DFT results

Y2Cu2Sn (#65)
functional: r2SCAN meta-GGA
density: 6.63 g/cm³
E_compound − E_competing phases: 42 meV/atom
cohesion energy: 4.36 eV atom⁻¹
density of states at the Fermi energy: 0.71 per eV per atom

MgZnSeS (#156)
functional: r²SCAN+rVV10
density: 3.69 g/cm³
E_compound − E_competing phases: 39 meV/atom
cohesion energy: 3.54 eV atom⁻¹

Ni8InB15O32 (#1)
functional: r²SCAN+U
density: 4.68 g/cm³
E_compound − E_competing phases: 75 meV/atom

Hf2ZrN2 (#166)
functional: DFT-LDA
density: 11.72 g/cm³
E_compound − E_competing phases: 10 meV/atom
density of states at the Fermi energy: 0.35 per eV per atom

Ca3SnTe4 (P4/mmm)
functional: r2SCAN meta-GGA
density: 4.77 g/cm³
E_compound − E_competing phases: 11 meV/atom
cohesion energy: 3.82 eV atom⁻¹

CuNbO3 (#148)
functional: r2SCAN meta-GGA
density: 5.97 g/cm³
cohesion energy: 5.84 eV atom⁻¹

Ca8Y7Bi8SbSe32 (#12)
functional: HSEsol
density: 5.58 g/cm³
E_compound − E_competing phases: 31 meV/atom

BaHCl3 (#11)
functional: r²SCAN+rVV10
density: 2.98 g/cm³
E_compound − E_competing phases: 90 meV/atom
cohesion energy: 3.68 eV atom⁻¹

Ir3Cu (P4/mmm)
functional: r2SCAN meta-GGA
density: 19.55 g/cm³
E_compound − E_competing phases: 63 meV/atom
cohesion energy: 6.23 eV atom⁻¹
density of states at the Fermi energy: 0.65 per eV per atom

Cd2ZnS3 (Cmc21)
functional: r²SCAN+rVV10
density: 4.66 g/cm³
E_compound − E_competing phases: 3 meV/atom
cohesion energy: 3.11 eV atom⁻¹

SrAg2SnS4 (#23)
functional: r²SCAN+rVV10
density: 4.87 g/cm³
E_compound − E_competing phases: 2 meV/atom
cohesion energy: 3.88 eV atom⁻¹

Pd5Cd2Tl (#139)
functional: r2SCAN meta-GGA
density: 11.93 g/cm³
E_compound − E_competing phases: 6 meV/atom
cohesion energy: 3.44 eV atom⁻¹
density of states at the Fermi energy: 0.30 per eV per atom

BaPtIn2 (#63)
functional: r2SCAN meta-GGA
density: 8.61 g/cm³
E_compound − E_competing phases: -21 meV/atom
cohesion energy: 3.91 eV atom⁻¹
density of states at the Fermi energy: 0.41 per eV per atom

Dy2TlN (P63/mmc)
functional: r2SCAN meta-GGA
density: 10.71 g/cm³
E_compound − E_competing phases: 51 meV/atom
density of states at the Fermi energy: 0.50 per eV per atom

Ba2CdP2 (Cmc21)
functional: r2SCAN meta-GGA
density: 4.84 g/cm³
E_compound − E_competing phases: -54 meV/atom
cohesion energy: 3.47 eV atom⁻¹

potassium aluminium molybdate (#164)
functional: r²SCAN+rVV10
density: 3.52 g/cm³
E_compound − E_competing phases: -7 meV/atom
cohesion energy: 5.72 eV atom⁻¹
measured: density = 3.42 g/cm³ (directly measured density)

Ga2AlAsTe3 (#1)
functional: r2SCAN meta-GGA
density: 5.09 g/cm³
E_compound − E_competing phases: 42 meV/atom
cohesion energy: 3.14 eV atom⁻¹

Ti6PdSn (#200)
functional: r2SCAN meta-GGA
density: 6.29 g/cm³
E_compound − E_competing phases: 22 meV/atom
cohesion energy: 4.75 eV atom⁻¹
density of states at the Fermi energy: 1.00 per eV per atom

Freon 13 (#36)
functional: r²SCAN+rVV10
density: 2.28 g/cm³
E_compound − E_competing phases: 19 meV/atom
cohesion energy: 3.92 eV atom⁻¹

NbCuSi (#62)
functional: r2SCAN meta-GGA
density: 7.33 g/cm³
E_compound − E_competing phases: 23 meV/atom
cohesion energy: 5.50 eV atom⁻¹
density of states at the Fermi energy: 0.11 per eV per atom

NbWSeS3 (#6)
functional: r²SCAN+rVV10
density: 6.44 g/cm³
E_compound − E_competing phases: 27 meV/atom
cohesion energy: 5.51 eV atom⁻¹
density of states at the Fermi energy: 0.38 per eV per atom

NbNi6Te2 (#107)
functional: r2SCAN meta-GGA
density: 8.72 g/cm³
E_compound − E_competing phases: 53 meV/atom
cohesion energy: 4.50 eV atom⁻¹
density of states at the Fermi energy: 0.56 per eV per atom

BeHfTe (#63)
functional: r2SCAN meta-GGA
density: 8.43 g/cm³
E_compound − E_competing phases: -35 meV/atom
cohesion energy: 4.82 eV atom⁻¹
density of states at the Fermi energy: 0.23 per eV per atom

Co8Ni (#139)
functional: r2SCAN meta-GGA
density: 9.04 g/cm³
E_compound − E_competing phases: 18 meV/atom
cohesion energy: 4.71 eV atom⁻¹
density of states at the Fermi energy: 0.75 per eV per atom

TiP4O12 (#60)
functional: r2SCAN meta-GGA
density: 2.56 g/cm³
E_compound − E_competing phases: 18 meV/atom
cohesion energy: 5.51 eV atom⁻¹

Ti2MoB2 (#127)
functional: r2SCAN meta-GGA
density: 6.18 g/cm³
E_compound − E_competing phases: 20 meV/atom
cohesion energy: 6.18 eV atom⁻¹
density of states at the Fermi energy: 0.47 per eV per atom

MgRh2Sb (#225)
functional: r²SCAN+rVV10
density: 9.40 g/cm³
cohesion energy: 4.61 eV atom⁻¹
density of states at the Fermi energy: 0.543 per eV per atom

LaAg(IO3)4 (#9)
functional: r²SCAN+rVV10
density: 5.50 g/cm³
E_compound − E_competing phases: 7 meV/atom
cohesion energy: 3.55 eV atom⁻¹

luzonite-type In0.75Ga0.25As (#215)
functional: r2SCAN meta-GGA
density: 5.49 g/cm³
E_compound − E_competing phases: 16 meV/atom
cohesion energy: 3.07 eV atom⁻¹

KGaGeS4 (#4)
functional: r²SCAN+rVV10
density: 2.85 g/cm³
E_compound − E_competing phases: 1 meV/atom
cohesion energy: 3.80 eV atom⁻¹

KCu3Sb2 (#12)
functional: r2SCAN meta-GGA
density: 5.99 g/cm³
E_compound − E_competing phases: 45 meV/atom
cohesion energy: 3.09 eV atom⁻¹
density of states at the Fermi energy: 0.34 per eV per atom

PuPd8 (#139)
functional: r2SCAN meta-GGA
density: 12.63 g/cm³
E_compound − E_competing phases: -30 meV/atom
cohesion energy: 4.38 eV atom⁻¹
density of states at the Fermi energy: 0.64 per eV per atom